First-principles data

We ran r2SCAN+rVV10 on Ru(EtCp)2 adsorbed on GaN(0001), with NH2 on three in four of the top Ga atoms and NH3 on the rest (molecularly adsorbed at 0.95 per nm²) (remark: the slab has an unscreened polarization field) and found that its shortest nonbonded distance from H of the adsorbed species to N of the substrate surface is 2.48 Å.
We ran rev-vdW-DF2 on BH2OC(CF3)(CHC(CF3)(O))* → hfac* + BH2* on Rh(211) (hfac: hexafluoroacetylacetonate) (remark: this method missed its lab check; a lower, chelated state may have been missed) and found that its forward barrier Ea,fwd, referenced to the adsorbed reactant is 1.25 eV.
When rocksalt-structured MgO ((111) film at 0% biaxial strain, space group Fm-3m, pseudocubic axes a ≤ b ≤ c) is calculated with GGA-PBEsol (remark: the same calculation in r2SCAN+rVV10 missed its lab check; r2SCAN+rVV10 missed a lab check of how strain shifts anatase's soft mode), the soft-mode dielectric strength normalised to the sum over all polar phonons (E ∥ a) is 1, the fraction of the b-axis ionic permittivity due to the soft mode is 1 and the soft-mode share of the c-axis lattice permittivity is 1.
When the recoil ejection of GeCl from the surface of Si0.5Ge0.5(100)-(2×1), with one H on each dimer atom, then modified (H replaced by Cl: 6.5 per nm²) (kick along the outward normal to the group GeCl as a whole, which has 2 Ge-Ge and 1 Ge-Si bonds to the surface and whose Ge lies 2.05 Å below the highest atom, 1.22 nm² cell at 0 K, one trajectory after a recoil of 7.012 eV) is calculated with r2SCAN molecular dynamics, the mag. moment on the GeCl (atomic spheres, 15.48 fs) is 0.00 μ_B, the mag. moment on the GeCl (atomic spheres, 31.79 fs) is 0.00 μ_B, the mag. moment on the GeCl (atomic spheres, 50.4 fs) is 0.22 μ_B, the mag. moment on the GeCl (atomic spheres, 76.49 fs) is 0.11 μ_B, the mag. moment on the GeCl (atomic spheres, 100.34 fs) is 0.00 μ_B and the mag. moment on the GeCl (atomic spheres, 132.13 fs) is 0.00 μ_B.
When the reaction SbH* → Sb* + H* (decomposition of an adsorbed fragment; the group's H moves to a surface Ge atom that is three or more bonds from its site) bridging neighbouring atoms of two dimers in one row (Ge and Ge) on otherwise clean Ge(001)-2×1 (2.56 nm² cell) is calculated with transition-state theory on RPBE//r2SCAN+rVV10 (remark: r2SCAN+rVV10 missed its lab check on barriers), the log10 k (k in s⁻¹) at 300 °C is 4.0, the log10 k (k in s⁻¹) at 400 °C is 5.5 and the log10 k (k in s⁻¹) at 500 °C is 6.5.
When an In atom (with a share of the trapped electrons; neighbours O at 2.11, 2.20, 2.24 and 2.33 Å; nearest metal In at 2.66 Å; 3.5 Å from the defect) at interstitial H (charge -1; as a hydroxyl; nearest metals Ga at 2.3 Å, Ga at 2.6 Å, In at 2.6 Å, Ga at 2.6 Å and In at 2.7 Å) in amorphous In-Ga mixed oxide with a molar In-to-Ga ratio of 1:1 is calculated with HSE06 ΔSCF on r2SCAN geometries (remark: not checked against measurements; a learned potential made the glass; metals trap two of the electrons, and in HSE06 such forms are almost never as stable as charge +1; includes a lasting rearrangement of the glass; without the cell's charged background, about 0.2 eV higher per unit of positive charge), the XPS chemical shift ΔEb of the In 3d level relative to its mean in the defect-free film is -0.46 eV.
When a C atom (in C10H29N5Ta; bonded to 2 H and N, and to Si of the surface) of reacted Ta(NMe2)5 (split into C8H23N4Ta (on N and Si), H (on N) and C2H6N (on Si)) on bare (0001) β-Si3N4 (at a coverage of 0.67/nm²) is calculated with r2SCAN+rVV10 (remark: the surface is metastable, as it has a lower form; other products may be lower), the bond distance R(C–H) is 1.10 Å, the bond distance R(C–N) is 1.46 Å, the r(C_ads–Si_surf) is 1.87 Å and the height above the topmost non-hydrogen atom of the adsorbate-free surface is 1.3 Å.
When Si-N bond scission by aqueous H3PO4 in Si(OH)3-NH2 (a model cluster for Si3N4) (6 added explicit waters, c(etchant) = 1 mol/L, along the associative path) is calculated with ωB97M-V/SMD//B3LYP-D4 (remark: this method missed its lab check; the change with temperature is unreliable; ωB97M-V's Si-N barriers are far below those from measured etch rates), the maximum Gibbs energy rise from the reactants or any minimum to a later transition state at 80 °C is 26.7 kJ mol⁻¹, the per-bond log10 TST rate (rate in s⁻¹) for 1 M etchant at T = 80 °C is 8.9, the maximum Gibbs energy rise from the reactants or any minimum to a later transition state at 160 °C is 33.0 kJ mol⁻¹ and the per-bond log10 TST rate (rate in s⁻¹) for 1 M etchant at T = 160 °C is 9.0.
When a strontium substitutional on aluminum in aluminum nitride (AlN) (charge +1, spin 1, about Cs symmetry, nucleus: Al with 4 N at 1.87 to 1.90 Å, 4.51 Å from the atom with the most spin, mean of 2 alike) is calculated with r2SCAN on HSE06 geometries (remark: the isotropic part lacks core polarization), the ²⁷Al isotropic hyperfine coupling constant is 1.55 MHz and the ²⁷Al anisotropic hyperfine constant b (A∥ = a + 2b) is 0.87 MHz.
We ran HSE on a carbon-on-silicon antisite defect adjacent to a sulfur substitutional on carbon in 4H-silicon carbide (most stable configuration of each charge state) (remark: not checked against measurements) and found that its transition level ε(+1/0) measured from the VBM is 2.30 eV, its pressure dependence of the (+1/0) level above EV, d(ET − EV)/dP is -1 meV/GPa and its pressure coefficient of EC − ε(+1/0) is 4 meV/GPa.
When La:ZrO2, tetragonal P42/nmc, 6.25% cation-site substitution with 1.56% compensating and 3.12% additional uncompensated O-site vacancies (fully relaxed, single Zr30La2O61 SQS) is calculated with r²SCAN (remark: the same calculation in r2SCAN+rVV10 missed its lab check), the ΔE vs. Pca2_1 is -11.1 meV per formula unit.
When a calcium substitutional on aluminum in sapphire (alumina) (charge 0, spin 1/2, about C1 symmetry, nucleus: Ca with 6 O at 2.08 to 2.31 Å, part of the defect, 2.15 Å from the atom with the most spin) is calculated with PBEsol on HSE06 geometries, the ⁴³Ca quadrupolar coupling constant CQ is -4.82 MHz and the site spin magnetisation (Voronoi-cell integration) is 0.015 electrons.
We ran ωB97M-V/SMD//B3LYP-D4 on the first intermediate in the aqueous cleavage of the Si-Ge bond of Si(OH)-Ge at a corner of a ten-atom cage cut from silicon and capped with H, as on a (111) face, with Si elsewhere (a cluster model of SiGe) by F⁻ (3 further explicit waters, etchant at 1 mol/L, associative path; at this point: adduct) and found that its Si(central)–Ge(leaving) Wiberg index is 0.34, its IAO-derived charge of the silicon center is 1.02 e, its IAO atomic charge on the departing Ge atom is -0.31 e and its Wiberg bond index of the newly formed Si–F bond is 0.49.
When an In atom (bonded to 5 O; 3.57 Å from the defect) at interstitial H (charge -1; as a hydroxyl; nearest metals In at 2.5 Å, In at 2.6 Å, In at 2.8 Å, In at 2.9 Å and In at 3.0 Å) in a-In2O3 is calculated with HSE06 on r2SCAN geometries (remark: such values missed their lab check, which had only other elements; a learned potential made the glass; it may ionize in a larger cell; metals trap two of the electrons, and in HSE06 such forms are almost never as stable as charge +1; includes a lasting rearrangement of the glass), the ¹¹⁵In quadrupolar coupling constant C_Q is 289 MHz.
We ran rev-vdW-DF2 on a 2-atom Fe cluster on monolayer MoSe2 (lowest form found, unreacted with the surface) (remark: the same calculation in r2SCAN+rVV10 missed its lab check; rests on an intact structure that is metastable against reacting with the surface; the flat form isn't level) and found that its per-atom dissociation energy of the supported cluster into isolated adatoms is 0.25 eV, its energy required to detach a single atom from the cluster onto the bare surface as an isolated adatom is 0.50 eV, its formation energy per atom with respect to bulk metal is 2.93 eV and its average binding energy per atom of the supported cluster, free-atom reference (positive = bound) is 2.10 eV.
When Fe_6 cluster on 1L-WS2 (most stable configuration found, no reaction with the surface) is calculated with GGA-PBEsol (remark: the same calculation in r2SCAN+rVV10 missed its lab check; rests on an intact structure that is metastable against reacting with the surface), the E_4 + E_2 − EN (adsorbed clusters, N the total number of atoms) is 2.43 eV and the E_3 + E_3 − EN (adsorbed clusters, N the total number of atoms) is 3.08 eV.
When gaseous SnH2(vinyl) (name: dihydrido(vinyl)tin) is calculated with binary-encounter-Bethe (BEB) theory on G0W0 levels//ωB97X-D3(BJ) (remark: not checked against measurements), the electron collisional ionisation rate coefficient in a Maxwellian plasma with kT_e = 2 eV is 5.8e-16 m³/s, the electron collisional ionisation rate coefficient in a Maxwellian plasma with kT_e = 3 eV is 3.7e-15 m³/s, the electron collisional ionisation rate coefficient in a Maxwellian plasma with kT_e = 5 eV is 2e-14 m³/s and the electron collisional ionisation rate coefficient in a Maxwellian plasma with kT_e = 10 eV is 8.9e-14 m³/s.
When F_O in amorphous In-Ga oxide (In:Ga = 1:5) (mean value from 6 sites with 3 Ga surrounding the replaced O) is calculated with HSE (remark: a learned potential made the glass; not checked against measurements), the energy change on filling the oxygen vacancy from ½F2 (charge 0 before and +1 after, Fermi level at the conduction band edge, negative if favourable) is -4.12 eV and the energy change on filling the oxygen vacancy from ½F2 (charge +2 before and +1 after, Fermi level at the conduction band edge, negative if favourable) is -4.51 eV.
When an In atom (bonded to 6 O; 3.85 Å from the defect) at an O vacancy with one H 3.5 Å away (charge -1; as H on metal; the missing O was bonded to 1 In and 3 Zn; the metals nearest to the vacant site are In at 1.6 Å, In at 1.8 Å, Zn at 2.0 Å, Zn at 3.6 Å and In at 3.9 Å) in amorphous InGaZnO4 cooled from the melt at 270 K/ps is calculated with HSE06 on r2SCAN geometries (remark: such values missed their lab check, which had only other elements; a learned potential made the glass; metals trap two of the electrons, and in HSE06 such forms are almost never as stable as charge +1; includes a lasting rearrangement of the glass), the ¹¹⁵In quadrupolar coupling constant C_Q is 172 MHz.
When a bilayer of BiTeBr (Br-Bi-Te from the bottom) on BiTeBr (Te-Bi-Br from the bottom) in AbC AbC stacking (bottom-up stacking notation, uppercase anions) is calculated with HSE06 on r2SCAN+rVV10 geometries (remark: not checked against measurements), the VBM relative to the vacuum level above (at 0.20 of the way from Γ to K) is -6.130 eV, the layer 1 contribution to the VBM (layers counted from the bottom) is 50 %, the layer 2 contribution to the VBM (layers counted from the bottom) is 50 %, the vacuum-aligned CBM at the Gamma point (top-side vacuum reference) is -3.982 eV, the layer 1 character of the conduction-band minimum (bottom layer = 1) is 50 % and the layer 2 character of the conduction-band minimum (bottom layer = 1) is 50 %.
When a Ga atom (bonded to 4 O; 3.77 Å from the defect) at interstitial H (charge +1; as a hydroxyl; nearest metals Ga at 2.3 Å, Ga at 2.6 Å, In at 2.7 Å, Zn at 3.0 Å and Ga at 3.2 Å) in amorphous In-Ga-Zn-O (In:Ga:Zn = 1:4:1) is calculated with r²SCAN (remark: such values missed their lab check; a learned potential made the glass), the C_Q(⁷¹Ga) is 15.9 MHz and the EFG tensor asymmetry is 0.10.
When TiO2 in the rutile structure with Ti partially replaced by Mg and Sb (1 and 2, respectively, in 16 formula units) (lowest-energy configuration found, zero stress, Fmm2, ideal rutile axes a ≤ b) is calculated with LDA (remark: not checked against measurements; the rutile cell can't hold a distortion that may lower it; functionals disagree on whether it's polar; undoped rutile TiO2 comes out much too soft; includes local shifts around the defects), the mean Ti polar displacement along the a axis is 0.000 Å, the mean Ti polar displacement along the b axis is 0.000 Å, the average polar shift of Ti in the c direction is 0.003 Å and the ionic polarization calculated from formal charges is 0.5 μC/cm².
We ran r2SCAN ΔSCF on r2SCAN+rVV10 geometries on a C atom (in CH3; bonded to 3 H, and to 3 Cu of the surface) of the adsorbed product of the step AlMe2(OiPr) → AlMe(OiPr)* + Me* on clean Cu(111) (at a coverage of 1.14/nm²) (remark: not checked against measurements; the product may have lower forms) and found that its C 1s CLS (reference: C bonded to 3 H and Al in gas-phase Al(CH3)2(OiPr), work function φ of the adsorbate-free surface added) is -1.05 eV, its initial-state part of the C 1s shift (relative to C bonded to 3 H and Al in gaseous AlMe2(OiPr), after adding the adsorbate-free surface's work function) is 2.19 eV and its final-state (screening) part of the C 1s shift (relative to C bonded to 3 H and Al in gaseous AlMe2(OiPr), after adding the adsorbate-free surface's work function) is -3.24 eV.
We ran RPBE on r2SCAN geometries on Pt on Hf's site in HfB2 (space group P6/mmm) (remark: not checked against measurements; may not be converged with the cell's size) and found that its solution energy of Pt relative to bulk Pt and bulk Hf is 5.33 eV.